{"formula": "Zr4VRu5", "sg": "P4/mmm, no. 123", "xc": "r2SCAN+SOC", "MAE/V [MJ/m³]": 0.069, "MAE [meV per magnetic atom]": 0.071}
{"formula": "Ag2HgSnTeS3", "sg": "Cm, no. 8", "xc": "r2SCAN+rVV10", "V_zz at the Hg nucleus [×10²¹ V/m²]": 11.9, "EFG asymmetry (Hg)": 0.70, "magnitude of C_Q(Hg) [MHz]": 111, "highest Hg NQR frequency [MHz]": 59.9}
{"formula": "LaCr4C4", "sg": "I4/m, no. 87", "xc": "r2SCAN+SOC", "Cr orbital magnetic moment (spin quantization axis along [0.86 1 0]) [μ_B]": 0.001}
{"formula": "BaCa2LaAu", "sg": "P4/mmm, no. 123", "case": "197Au Mössbauer spectrum", "xc": "r2SCAN", "electric quadrupole splitting at the gold nucleus [mm/s]": 4.05, "V_zz at the Au nucleus [×10²¹ V/m²]": 38.2, "EFG asymmetry (Au)": 0.00}
{"formula": "SrYAgTe2S", "sg": "Cmcm, no. 63", "xc": "r2SCAN+SOC", "remark": "The undoped crystal's own electrons and holes change the coefficient by 10 μV/K or more up to 10¹⁸ per cm³ at 900 K, and the second set's often at heavier doping and lower temperature too. Those values hang on the gap, and on giving electrons and holes the same relaxation time. r2SCAN usually makes a gap too narrow. HSE06 gives these bands a gap of 1.39 eV", "intrinsic Seebeck coefficient at 600 K [μV K⁻¹]": 7}
{"formula": "Rh3Ir2Pt3", "sg": "Immm, no. 71", "case": "193Ir Mössbauer spectrum", "xc": "r2SCAN", "electric quadrupole splitting at the iridium nucleus [mm/s]": 0.09}
{"formula": "C49H26", "sg": "P1, no. 1", "xc": "r2SCAN+rVV10 shifted to the HSE06 gap", "E_onset (direct absorption, α = 10/μm) [eV]": 3.02, "α_dir(589 nm) [per μm]": 1.0}
{"formula": "Ba2PtAu2", "sg": "C2/m", "xc": "r2SCAN", "V_zz at the Pt nucleus [×10²¹ V/m²]": 23.0, "EFG asymmetry (Pt)": 0.21}
{"formula": "CeYCu2O2S2", "sg": "P4mm", "xc": "r2SCAN", "Y–O nearest-neighbor distance [Å]": 2.23, "Ce–O nearest-neighbor distance [Å]": 2.33, "Cu–S nearest-neighbor distance [Å]": 2.38}
{"formula": "Cd2OS", "sg": "I-42d, no. 122", "case": "p-type transport", "xc": "HSE06+SOC", "thermopower S with 1e+18 carriers/cm³ at 900 K [μV K⁻¹]": 757, "thermopower S with 1e+19 carriers/cm³ at 900 K [μV K⁻¹]": 562, "thermopower S with 1e+20 carriers/cm³ at 900 K [μV K⁻¹]": 368, "thermopower S with 1e+21 carriers/cm³ at 900 K [μV K⁻¹]": 196}
{"formula": "Co2RhPt9", "sg": "P4/mmm", "xc": "r2SCAN+SOC", "MAE/V [MJ/m³]": 2.10, "MAE [meV per magnetic atom]": 1.2}
{"formula": "BaSrNiIr", "sg": "R3m, no. 160", "xc": "r2SCAN+rVV10", "Ni–Ir nearest-neighbor distance [Å]": 2.43, "Sr–Ni nearest-neighbor distance [Å]": 3.10, "Ba–Ir nearest-neighbor distance [Å]": 3.19}